Q: What does PBEsol give for cubic VNiSb (F-43m, cubic) (at 2.5 GPa)?
A: The atomic volume is 16.1 Å^3/atom.

Q: What does MACE-MPA-0 (machine-learned potential) give for monoclinic Hg3Ga3SbAs2Te3 (Cm, monoclinic)?
A: The isotropic shear modulus μ (Hill approximation) is 17.09 GPa, the Young's modulus (Voigt–Reuss–Hill average) is 44.99 GPa, the highest phonon frequency at q = 0 for the cell used in the calculation is 204.4 cm-1, the excess enthalpy over a mechanical mixture of R3m HgGaSbTe and R3m HgGaAsTe is 0.800 meV/atom, the Poisson's ratio (Hill) is 0.316 and the aggregate compressional wave velocity VP is 3.118 km/s.

Q: What does PET-MAD-S 1.6 (machine-learned potential) give for tetragonal ZrVAl2 (I4/mmm, tetragonal) (cell parameters taken from TiVAl2) (remark: without LO-TO splitting)?
A: The top zone-centre optical mode is 360 cm-1.

Q: What does r2SCAN give for tetragonal Cd2STe (I-42d, tetragonal)?
A: The unit cell dimension a is 6.216 Å, the unit cell dimension c is 12.39 Å, the crystallographic density Dx is 5.335 g/cm³ and the average nearest-neighbor distance is 2.629 Å.

Q: What does HSE06+D3(BJ) give for orthorhombic InGaTe3 (Cmc21, orthorhombic) (uniaxial [100] strain of +4.5%)?
A: The wavenumber of the lowest-lying optical phonon at the Brillouin zone centre (negative if imaginary) is 28.50 cm-1.

Task: estimate the PBEsol result for triclinic Fe4AsP3Te4 (P1, triclinic).
Answer: enthalpy of formation -0.44 eV atom⁻¹

Q: What does MACE-MPA-0+D3(BJ) (machine-learned potential) give for BiTaO4 (I41/a)?
A: The wavenumber of the lowest-lying optical phonon at the Brillouin zone centre (negative if imaginary) is 54.02 cm-1.

Task: estimate the r2SCAN+rVV10 result for SrNiPtZn2 (Cmcm).
Answer: enthalpy of formation -0.44 eV atom⁻¹

Task: estimate the LDA result for trigonal AlSiCN (P3m1, trigonal) ((0001) biaxial strain, ε = +1.2%).
Answer: elastic strain energy 4.900 meV/atom and avg. in-plane stress (+ = tension) 6.280 GPa

Task: estimate the TM result for rhombohedral GeSc2Se4 (R3m, rhombohedral) (remark: doubtful: it includes the strain energy of another functional's geometry).
Answer: enthalpy of formation -1.26 eV atom⁻¹

Q: What does HSE06+D3(BJ) give for orthorhombic SnAsSe (Pnna, orthorhombic)?
A: The theoretical energy band gap is 1.91 eV.

Q: What does HSE06 give for trigonal InGa5Sb6 (P3m1, trigonal)?
A: The theoretical lowest direct band-gap energy E_dir is 0.407 eV.

Task: estimate the r2SCAN+rVV10 result for trigonal Rh3P3I5Cl (P31m, trigonal) (remark: doubtful: it includes the strain energy of another functional's geometry).
Answer: enthalpy of formation -0.58 eV atom⁻¹

Q: What does WC give for orthorhombic AuSn (Fddd, orthorhombic)?
A: The theoretical energy band gap is 0.00 eV.
In the lab, AuSn (B8_1, P63/mmc) shows a band gap of 0 eV (a metal, no gap).

Q: What does r2SCAN+SOC give for Al7P3Bi2Sb2 (R3m) (remark: doubtful: it includes the strain energy of another functional's geometry)?
A: The enthalpy of formation is -0.28 eV atom⁻¹.

Task: estimate the PBEsol result for cubic ScAuCo4 (F-43m, cubic).
Answer: atomic volume 12.8 Å^3/atom

Task: estimate the PBEsol result for cubic Cs2LiWF6 (Fm-3m, cubic).
Answer: wavenumber of the lowest-lying optical phonon at the Brillouin zone centre (negative if imaginary) 48.04 cm-1

Q: What does r2SCAN give for K2Mg2AsP (P21/m) (2 + 2 superlattice) (remark: doubtful)?
A: The directional harmonic mean hole mass ⟨1/mh*⟩⁻¹ is 0.737 m₀.

Task: estimate the HSE06+D3(BJ) result for MgGa2Te4 (R-3m).
Answer: theoretical lowest direct band-gap energy E_dir 0.790 eV, directional harmonic mean hole mass ⟨1/mh*⟩⁻¹ 0.758 m₀, isotropic shear modulus μ (Hill approximation) 19.69 GPa, Young's modulus (Voigt–Reuss–Hill average) 50.04 GPa, single-crystal elastic constant C11 74.85 GPa and single-crystal elastic constant C12 30.57 GPa

Task: estimate the optB86b-vdW result for K2CrH5 (P4/mmm).
Answer: magnetization M 0.00 Bohr magnetons per atom

Task: estimate the MACE-MPA-0 (machine-learned potential) result for tetragonal RbNa2TeH (P4/mmm, tetragonal).
Answer: single-crystal elastic constant C44 7.21 GPa, Poisson's ratio (Hill) 0.288, aggregate compressional wave velocity VP 3.479 km/s, polycrystalline shear wave velocity 1.898 km/s and Debye temperature from elastic constants 212.0 K

Task: estimate the r2SCAN result for monoclinic Pd2B (C2/m, monoclinic).
Answer: theoretical energy band gap 0.00 eV

Q: What does r2SCAN give for hexagonal SrPd2In (P63/mmc, hexagonal) (uniaxial [11-20] strain of +0.5%)?
A: The atomic volume is 23.8 Å^3/atom.

Task: estimate the r2SCAN+rVV10 result for monoclinic YHSeS (Pm, monoclinic).
Answer: enthalpy of formation -1.48 eV atom⁻¹

Q: What does r2SCAN give for BaBiSbO6 (P312) (remark: doubtful)?
A: The directional harmonic mean hole mass ⟨1/mh*⟩⁻¹ is 5.186 m₀.

Task: estimate the HSE06+D3(BJ) result for trigonal Hg3SbAs2P3 (P31m, trigonal).
Answer: density of states within about 0.4 eV of the Fermi energy 0.057 states/eV per atom and highest phonon frequency at q = 0 for the cell used in the calculation 419.6 cm-1

Task: estimate the TPSS result for Zn4Se3Te (Cm) (remark: doubtful: it includes the strain energy of another functional's geometry).
Answer: enthalpy of formation -0.59 eV atom⁻¹

Task: estimate the LDA result for trigonal Cu2TiAs2 (P-3m1, trigonal).
Answer: density of states within about 0.2 eV of the Fermi energy 0.247 states/eV per atom

Task: estimate the r2SCAN+D3(BJ) result for Mg2ZnO3 (Immm).
Answer: enthalpy of formation -2.55 eV atom⁻¹

Task: estimate the PBEsol result for rhombohedral MgTi2C (R3m, rhombohedral) (remark: without LO-TO splitting).
Answer: top zone-centre optical mode 655 cm-1

Task: estimate the PBEsol result for rhombohedral cesium hexafluoroaurate (R-3, rhombohedral).
Answer: atomic volume 18.3 Å^3/atom

Q: What does PBEsol give for tetragonal CaAgSn3 (I4mm, tetragonal)?
A: The crystallographic density Dx is 6.256 g/cm³, the average nearest-neighbor distance is 2.875 Å, the unit cell dimension a is 4.871 Å, the unit cell dimension c is 11.28 Å and the mean bond length between the Ca site and its 17 nearest neighbours is 3.730 Å.